1. Ru(0001), with a quarter layer of O in hcp hollows (2×2), band of the C-H stretch of CH3 bonded to N (the highest in wavenumber of 3 such; 3 modes per cell) at the reacting site after the step Ti(NMe2)4 → Ti(NMe2)3* + NMe2*, 1.0 nm² cell: r2SCAN+rVV10 (remark: the product may have lower forms) mean length of the stretching bonds 1.099 Å, Cartesian force constant between the bond's two atoms (along the bond) 28.1 eV/Å²
2. PbZr0.5Ti0.5O3(001) thin-film capacitor (polar tetragonal P4mm phase) with TiC(001) electrodes at zero bias (short circuit), 16 cation planes thick, ending in (Zr,Ti)O2 below and PbO above, ordered alloy, rock-salt TiC strained to fit the film, abrupt single-domain model, at the bottom electrode: r2SCAN+rVV10 (remark: this method missed its lab check; the electrode is strained by up to 7.7%; carriers spilled into the film in r2SCAN+rVV10, so barriers and fields reflect a pinned band edge, not the interface; includes any change in the interface's bonding) change in the electron barrier on polarization switching (pointing away from the electrode minus toward it) 1.03 eV, effective screening length 0.064 Å
3. α-cristobalite SiO2(101) with 4.9 single silanols per nm², N atom (in C4H13N2O3Si; bonded to 2 C and Si; accepting an H bond from O) of the adsorbed product of the step O-SiH(NMe2)2* + O3 → O-Si(NMe2)2(OOOH)* (earlier: SiH(NMe2)3 binds at O-H and loses NMe2 as HNMe2), coverage 0.61 per nm²: PBEsol ΔSCF on r2SCAN+rVV10 geometries (remark: not checked against measurements; the product may have lower forms) core-level N 1s binding-energy shift (relative to N bonded to 2 C and Si in gaseous SiH(NMe2)3) 0.84 eV
4. hexagonal lanthanum sesquioxide [P-3m1], Ge(La)–N(O) center, charge +3, spin 1/2, on the O site with 4 La at a mean 2.39 Å, about C1 symmetry, nucleus: O with 1 N at 1.35 Å and 5 La at 2.76 to 3.17 Å, 1.35 Å from the atom with the most spin: PBEsol on HSE06 geometries isotropic ¹⁷O hyperfine coupling a -12.9 MHz, axial ¹⁷O hyperfine coupling b (A∥ = a + 2b) -49.0 MHz, quadrupole coupling eQVzz/h of ¹⁷O -10.4 MHz, net spin on the atom (in its Voronoi cell) 0.299 electrons
5. NH3* + F* → NH2* + HF* on Pt(111): RPBE//rev-vdW-DF2 (remark: not checked against measurements) reaction energy (each species adsorbed separately) 0.01 eV
6. solid C16H36N2O2Sb2 (SMILES CC(C)(C)[O][Sb]12=[Sb]([O]C(C)(C)C)([N]1C(C)(C)C)[N]2C(C)(C)C), molecular crystal, space group P21/c, 2 formula units per primitive cell: r2SCAN-D4//rev-vdW-DF2 (remark: the same calculation in rev-vdW-DF2 missed its lab check on differences between like compounds) static sublimation energy (no vibrations) 112.3 kJ/mol, sublimation enthalpy at 298 K 109.3 kJ/mol, D4 dispersion part of the static sublimation energy 82.5 kJ/mol
7. amorphous InZnO_x (In/Zn = 1/1), O atom (neighbours Zn at 1.95 Å (which has 4 O), Zn at 2.00 Å (5 O), In at 2.20 Å (6 O), In at 2.35 Å (6 O)), defect-free, quenched sample 6, 1 eV broadening, energy scale calibrated to ZnO's measured peak: r2SCAN with half a core hole (remark: such values missed their lab check; a learned potential made the glass) onset of the O K-edge absorption (where the cross-section reaches 0.25 Mb) 531.44 eV, centroid of the O K-edge absorption (over 528 to 548 eV) 538.55 eV, peak energy of the O K-edge absorption (1st of 3 peaks) 534.4 eV, peak energy of the O K-edge absorption (2nd of 3 peaks) 540.0 eV, peak energy of the O K-edge absorption (3rd of 3 peaks) 544.1 eV
8. lanthanum-doped ZrO2 in the polar Pca2_1 phase, La on 6.25% of cation sites with compensating V_O on 1.56% of O sites, (111) film at +2% biaxial strain, one quasi-random Zr30La2O63 cell, uniform polarization reversal with oxygen crossing the cation planes, through Pbcm: HSE06 on r2SCAN+rVV10 geometries computed band gap (at the transition state) 4.9 eV
9. surface reaction Ta(CH3O)(NH2)(ads) → Ta(CH3OH)(NH)(ads) on N-terminated ε-TaN(10-11): rev-vdW-DF2 (remark: this method missed its lab check) activation barrier from the adsorbed reactant 1.70 eV
10. the reactant complex of the gas-phase oxidative addition Ir(hfac)(CO) + CH3CH2I → Ir(C2H5)(hfac)I(CO), singlet; hfac: hexafluoroacetylacetonate: r2SCAN-D4//ωB97X-D3(BJ) (remark: not checked against measurements) enthalpy at 298 K relative to the separated reactants -169.3 kJ/mol
11. zinc-blende gallium monoarsenide, Va(As)–H(i) center, net spin 1 μB at charge -1 and 0 μB at charge -2: HISS (remark: one charge is never the lowest (negative U); the same atoms are lower as another defect; from an extrapolated curve; such values missed their lab check) relaxation energy (charge -1, from the geometry of charge -2) 0.62 eV
12. interphase-boundary diffusion of Si along coincidence-matched Rh(111)/β-Si3N4(0001), matched at 25:3 surface cells, rotated by 30°, Si3N4 strained by 2% and 2%: DFT-r2SCAN (remark: this method missed its lab check; an idealized interface) energy of the substitutional Si above the most stable state of Si there 0.00 eV, energy of the pair of substitutional Si and a vacancy on Rh sites above the most stable state of Si there 0.95 eV, energy of the Si interstitial or interstitialcy above the most stable state of Si there 0.90 eV
13. Nb in place of one Pd atom in the top plane of the Pd(111) surface: BEEF-vdW on rescaled rev-vdW-DF2 geometries (remark: the same calculation in rev-vdW-DF2 missed its lab check on pure metals) substitution energy (Nb taken from solid Nb, Pd returned to solid Pd) -1.84 eV, segregation energy (from the like site 4.5 Å deep, negative if this site is favored) 0.83 eV
14. baddeleyite (zirconium(IV) oxide), Sr(Zr)–Ta(Zr) center, charge -1, atom: O with 1 Ta at 1.95 Å, 1 Zr at 2.00 Å and 1 Sr at 2.29 Å, 2.0 Å from the defect: HSE06 ΔSCF on r2SCAN geometries (remark: such values missed their lab check) core-level O 1s binding-energy shift (relative to the same site in the perfect crystal) -0.17 eV, core-level O 1s binding-energy shift (relative to the mean over O's sites in the perfect crystal) -0.42 eV
15. bixbyite diindium trioxide [Ia-3], Al(In)–Mo(In) center, charge +1, spin 1, on the In site with 6 O at a mean 2.18 Å and the In site with 6 O at a mean 2.19 Å, about C1 symmetry, nucleus: O with 1 Mo at 2.01 Å, 1 Al at 2.15 Å and 2 In at 2.25 to 2.28 Å, 2.01 Å from the atom with the most spin: DD-PBE0 on HSE06 geometries (remark: the sign means little, as η is near 1) quadrupole coupling eQVzz/h of ¹⁷O -2.63 MHz
16. Ge on Si's site near the interface of HfO2/SiO2 on Si(001), 0.2 Å into the amorphous HfO2 from interface 2, the first interface of SiO2 with HfO2, at a site bonded to 4 O: DFT-HSE06 (remark: one site in one model; shallow levels aren't counted) stable charge across the gap of Si 0.00 e
17. zircon-type hafnium(IV) silicate, Pt(Hf): DD-RSH-CAM (remark: spin-orbit coupling matters here, and is left out; less sure for a partly filled d or f shell; the carriers may be the host's own; a charge may not be stable) transition level above valence band (+2/+1) 1.12 eV, transition level below conduction band (+2/+1) 7.77 eV
18. bare monoclinic HfO2(001) substrate, ordered monolayer of the sulfonic acid C6H6O3S (R-SO3H → RSO3* + H*, R = phenyl, H* on a surface anion), 2.53 molecules per nm², 2 per cell: BEEF-vdW on rev-vdW-DF2 geometries (remark: this kind of calculation missed its lab check; such changes were mostly too negative; the surface may rebuild to a lower form; includes a rearrangement of the surface) change in work function on coating (the step in the vacuum level, with no band bending) -0.86 eV
19. glassy TiSi2O6, reaction Ti-O + NH3 → Ti-NH2 + H-O of one molecule with one Ti-O bond, at one 1.82 Å bond picked for a low transition state, with the attacked Ti bonded to 4 O, and the leaving O to 2 Ti at an angle of 131° to the bond: transition-state theory on r2SCAN+rVV10 (remark: not checked against measurements; a learned potential made the glass; other bonds change too; the search is unsure in glasses with a metal; a higher saddle may lie on the way; no tunnelling or back reaction) log10 of the rate constant in s⁻¹ (once the molecule is beside the bond, 400 °C) 6.7, log10 of the rate per bond in s⁻¹ (in equilibrium with the gas at 1 bar, 400 °C) 5.1, log10 of the rate constant in s⁻¹ (once the molecule is beside the bond, 900 °C) 9.5, log10 of the rate per bond in s⁻¹ (in equilibrium with the gas at 1 bar, 900 °C) 5.3
20. H2O2 on the clean bixbyite Y2O3(111) surface, coverage 0.52 per nm², reacted: split into O2H (on Y) and H (on O), 1 O-H bond opened: HSE06-D3//r2SCAN+rVV10 (remark: other products may be lower) reactive adsorption energy from the gas (negative if exothermic) -2.78 eV
21. 4H-carborundum, As(Si)–C(i) center, 4H polytype, charge 0, Cs symmetry, atom: the defect's C, with 1 C, 1 As and 3 Si as neighbours: DFT-r2SCAN single-atom (Einstein) wavenumber (stiffest axis, with all other atoms held) 1168 cm-1, single-atom (Einstein) wavenumber (middle axis, with all other atoms held) 793 cm-1, single-atom (Einstein) wavenumber (softest axis, with all other atoms held) 349 cm-1
22. inward diffusion of H at the W(100) surface, 1.2 H atoms/nm², from its most stable site up to 2.15 Å deep to that 2.15 to 4.3 Å deep, no tunneling: BEEF-vdW + harmonic transition-state theory on rescaled rev-vdW-DF2 geometries and vibrations (remark: the same calculation in rev-vdW-DF2 missed its lab check) log10 of the rate constant in s⁻¹ (200 °C) 8.8, log10 of the rate constant in s⁻¹ (300 °C) 9.6, log10 of the rate constant in s⁻¹ (400 °C) 10.1
23. third activated complex formed as the OH⁻ ion breaks the Si–N bond of SiF3-N(SiH3)2 (a cluster mimicking silicon nitride) in aqueous solution, 4 further explicit waters, etchant at 1 mol/L, associative path; at this point: Si-N breaks and 2 H transfers: B3LYP-D4/C-PCM Si-N distance (bond to the leaving group) 1.959 Å, magnitude of the imaginary frequency 776 cm-1
24. a-InGaZnO (In:Ga:Zn = 1:1:2), O atom (bonded to 1 In and 2 Zn; to 2 In and 1 Zn without the defect; 3.78 Å from the defect) at interstitial H (charge +1; as a hydroxyl; nearest metals Zn at 2.4 Å, Zn at 2.4 Å, Zn at 2.5 Å, In at 2.7 Å and Zn at 2.8 Å): DFT-r2SCAN (remark: not checked against measurements; a learned potential made the glass; includes a lasting rearrangement of the glass; without the cell's charged background, about 0.2 eV higher per unit of positive charge; with the core hole its sign may differ) initial-state O 1s binding-energy shift (relative to its element's mean in the defect-free film) -0.85 eV, initial-state O 1s binding-energy shift (relative to the same atom without the defect) -0.01 eV